HISS predicts that Al2Ga3TlSb6 in P3m1, No. 156 has an effective mass of electrons of 0.11 m_e.

r²SCAN gives BePb2Zn2Te5 in R3m (remark: doubtful: the gap is so narrow that the bands may be inverted) an effective mass of electrons of 0.51 m_e.

WC gives GaNaH4 in F-43m, No. 216 an effective mass of electrons of 0.47 m_e.

SCAN+rVV10 gives AuYSe2 in R-3m, No. 166 an effective mass of electrons of 0.32 m_e.

LDA gives GaCuTeS in Cc, No. 9 an effective mass of electrons of 0.08 m_e.

GGA-PBEsol predicts that Au4Se4IBr3 in P1 has an effective mass of electrons of 0.27 m_e.

r²SCAN gives BaCsAs in P4/nmm, No. 129 an effective mass of electrons of 0.30 m_e.

TASK predicts that In2Ag2TeSe3 in C2, No. 5 has an effective mass of electrons of 0.12 m_e.

GGA-PBEsol predicts that ZnCd3Te4 in Pm, No. 6 has an effective mass of electrons of 0.07 m_e.

LDA predicts that HfZnO3 in R3c, No. 161 has an effective mass of electrons of 0.40 m_e.

AK13 predicts that Cd2SrAs2O8 in R-3, No. 148 has an effective mass of electrons of 0.38 m_e.

rVV10 predicts that Mo5S6Se4 in Cm, No. 8 (remark: doubtful) has an effective mass of electrons of 0.71 m_e.

HSE06 predicts that Ag2HgZrS2TeSe in P1 (remark: doubtful) has an effective mass of electrons of 0.68 m_e.

TM predicts that Rb2CsI3 in P-3m1, No. 164 has an effective mass of electrons of 0.35 m_e.

GGA-PBEsol predicts that GaZn2LiSe4 in I-42m, No. 121 has an effective mass of electrons of 0.14 m_e.

r²SCAN predicts that AlIn4Sb5 in Imm2, No. 44 has an effective mass of electrons of 0.03 m_e.

r²SCAN predicts that In2Ga5P7 in I-4m2 has an effective mass of electrons of 0.19 m_e.

r²SCAN+SOC gives Ga3Sc2N5 in Imm2, No. 44 an effective mass of electrons of 0.82 m_e.

r²SCAN gives CaSrAsCl in R3m, No. 160 an effective mass of electrons of 0.47 m_e.

GGA-PBEsol gives YSbO3 in R3m, No. 160 an effective mass of electrons of 0.68 m_e.

MVS predicts that Mg4SiGeO8 in I-4, No. 82 has an effective mass of electrons of 0.40 m_e.

LDA gives Cd2Zn2S3Se in Cmm2 an effective mass of electrons of 0.11 m_e.

r²SCAN+rVV10 gives LuAcSe3 in Cmcm, No. 63 an effective mass of electrons of 0.47 m_e.

HSE06 predicts that Ga3Al2P3As2 in Imm2 (remark: doubtful) has an effective mass of electrons of 0.29 m_e.